Simulation summary

Within r2SCAN+rVV10, BaO (baria) (P6₃/mmc) is found to have a mass density of 6.17 g/cm3, an energy relative to competing phases of 8 meV per atom and a crystal binding energy relative to isolated atoms of 5.36 eV per atom. Experiment gives BaO (Fm-3m) a cohesive energy of 5.12 eV per atom (atomization enthalpy at 298 K, from measured heats, thermochemical cycle). Experiment gives BaO (cubic, Fm-3m) a density of 5.992 g/cm³ (single crystal, 298 K).
Within DFT (r2SCAN), GeMn₃ (I4mm) is found to have a mass density of 7.16 g/cm3, an energy relative to competing phases of 27 meV per atom and a DOS at the Fermi level of 0.50 per eV per atom.
Ti9O2N8 (R-3m) was studied in DFT-PBEsol, where its mass density equals 5.08 g/cm3, its energy relative to competing phases equals 30 meV per atom and its DOS at the Fermi level equals 0.40 per eV per atom.
Within DFT (r2SCAN), Ba₄Ge₁₉Zn₄ (I-43m) is found to have a mass density of 5.92 g/cm3 and a crystal binding energy relative to isolated atoms of 3.56 eV per atom.
Within DFT (r2SCAN), KSe₆Zr₅ (P-6m2) is found to have a mass density of 6.22 g/cm3, an energy relative to competing phases of 31 meV per atom, a crystal binding energy relative to isolated atoms of 5.24 eV per atom and a DOS at the Fermi level of 0.34 per eV per atom.
CuS₂Ti (R3m) was studied in DFT (r2SCAN), where its mass density equals 4.45 g/cm3, its energy relative to competing phases equals 77 meV per atom, its crystal binding energy relative to isolated atoms equals 4.73 eV per atom and its DOS at the Fermi level equals 0.52 per eV per atom.
AsHgNdO (P4/nmm) was studied in DFT (r2SCAN), where its mass density equals 8.91 g/cm3 and its energy relative to competing phases equals 108 meV per atom.
Mg9Te2Se5S2 (Pmn21) was studied in DFT (r2SCAN), where its mass density equals 3.20 g/cm3, its energy relative to competing phases equals 33 meV per atom and its crystal binding energy relative to isolated atoms equals 3.53 eV per atom.